Computed values

Formula & Space group & Method & Result \\
\hline
KTlZn$_{2}$F$_{6}$ & Fm$\bar{3}$m & DFT-PBEsol & shear modulus (Hill average) 34.26 GPa; Young's modulus (Hill average) 90.39 GPa; highest zone-centre vibration of the computed cell 497.3 cm⁻¹; energy of mixing from KZnF3 and TlZnF3 in the Pm-3m structure -0.105 meV/atom; Poisson's ratio (Hill average) 0.319; longitudinal speed of sound in a polycrystal 4.653 km/s \\
Ca$_{3}$Cd$_{2}$Cu$_{2}$As$_{4}$ & P$\bar{3}$m1 & PET-OMAD-S (machine-learned potential) & shear modulus (Hill average) 37.10 GPa; Young's modulus (Hill average) 92.23 GPa; elastic constant C11 132.1 GPa; elastic constant C12 44.00 GPa; elastic constant C13 32.52 GPa; elastic constant C33 77.63 GPa \\
CuInSiTe3Se & P1 & PET-OMAD-S (machine-learned potential) & shear modulus (Hill average) 19.71 GPa; Young's modulus (Hill average) 49.93 GPa; Poisson's ratio (Hill average) 0.266; longitudinal speed of sound in a polycrystal 3.300 km/s; transverse speed of sound in a polycrystal 1.862 km/s; elastic Debye temperature 203.4 K \\
Sr$_{8}$RuRh$_{3}$ & Pm$\bar{3}$m & MACE-MPA-0 (machine-learned potential) & shear modulus (Hill average) 10.29 GPa; Young's modulus (Hill average) 27.30 GPa; elastic constant C11 65.02 GPa; elastic constant C12 6.68 GPa; elastic constant C44 4.21 GPa; Poisson's ratio (Hill average) 0.326 \\
RbCdInF$_{6}$ & P312 & DFT-PBEsol & shear modulus (Hill average) 10.75 GPa; Young's modulus (Hill average) 28.52 GPa; elastic constant C11 59.80 GPa; elastic constant C12 36.96 GPa; elastic constant C13 17.44 GPa \\
Na$_{2}$SrPbI$_{6}$ & R3 & PET-OMat-S (machine-learned potential) & shear modulus (Hill average) 5.50 GPa; Young's modulus (Hill average) 14.62 GPa; elastic constant C11 20.50 GPa; elastic constant C12 10.21 GPa; elastic constant C13 11.41 GPa; elastic constant C33 20.87 GPa \\
YScCu$_{4}$ & C2/m & PET-OMat-S (machine-learned potential) & shear modulus (Hill average) 31.18 GPa; Young's modulus (Hill average) 83.63 GPa; Poisson's ratio (Hill average) 0.341; longitudinal speed of sound in a polycrystal 4.453 km/s; transverse speed of sound in a polycrystal 2.186 km/s; elastic Debye temperature 287.3 K \\
Ca$_{2}$AuGa$_{3}$ & Cm & MACE-MPA-0 (machine-learned potential) & shear modulus (Hill average) 28.42 GPa; Young's modulus (Hill average) 71.39 GPa; Poisson's ratio (Hill average) 0.256; longitudinal speed of sound in a polycrystal 3.755 km/s; transverse speed of sound in a polycrystal 2.151 km/s; elastic Debye temperature 254.2 K \\
AgRhGeS$_{4}$ & Imma & PET-OMAD-S (machine-learned potential) & shear modulus (Hill average) 36.90 GPa; Young's modulus (Hill average) 97.72 GPa; Poisson's ratio (Hill average) 0.324; longitudinal speed of sound in a polycrystal 5.165 km/s; transverse speed of sound in a polycrystal 2.635 km/s; elastic Debye temperature 333.1 K \\
Ba$_{3}$La$_{4}$S$_{9}$ & R3 & DFT-PBEsol & shear modulus (Hill average) 17.75 GPa; Young's modulus (Hill average) 47.70 GPa; elastic constant C11 72.73 GPa; elastic constant C12 44.90 GPa; elastic constant C13 34.06 GPa \\
stannite Ag$_{2}$CdGeSe$_{4}$ & - & DFT-PBEsol & shear modulus (Hill average) 14.88 GPa; Young's modulus (Hill average) 41.03 GPa; elastic constant C11 67.77 GPa; elastic constant C12 50.50 GPa; elastic constant C13 50.47 GPa; elastic constant C33 69.38 GPa \\
LiReO$_{4}$ & I$\bar{4}$ & DFT-PBEsol & shear modulus (Hill average) 5.51 GPa; Young's modulus (Hill average) 14.60 GPa; elastic constant C11 22.69 GPa; elastic constant C12 5.87 GPa; elastic constant C13 12.28 GPa \\
CsPN$_{2}$ & Fd$\bar{3}$m & MACE-MPA-0 (machine-learned potential) & shear modulus (Hill average) 119.6 GPa; Young's modulus (Hill average) 279.5 GPa; elastic constant C11 254.5 GPa; elastic constant C12 83.42 GPa; elastic constant C44 149.8 GPa; Poisson's ratio (Hill average) 0.168 \\
VTi$_{3}$C$_{4}$ & Cmmm & PET-OMat-S (machine-learned potential) & shear modulus (Hill average) 180.1 GPa; Young's modulus (Hill average) 437.6 GPa; Poisson's ratio (Hill average) 0.215; longitudinal speed of sound in a polycrystal 9.857 km/s; transverse speed of sound in a polycrystal 5.939 km/s; elastic Debye temperature 911.8 K \\
ordered Sc$_{0.5}$In$_{0.5}$N & I4$_{1}$/amd & PET-MAD-S 1.6+D3(BJ) (machine-learned potential) & shear modulus (Hill average) 123.7 GPa; Young's modulus (Hill average) 307.8 GPa; elastic constant C11 342.0 GPa; elastic constant C12 124.4 GPa; elastic constant C13 136.6 GPa; elastic constant C33 324.1 GPa \\
NbMoAgAl5 & Pmm2 & MACE-MPA-0 (machine-learned potential) & shear modulus (Hill average) 80.86 GPa; Young's modulus (Hill average) 206.9 GPa; Poisson's ratio (Hill average) 0.279; longitudinal speed of sound in a polycrystal 6.748 km/s; transverse speed of sound in a polycrystal 3.735 km/s; elastic Debye temperature 497.3 K \\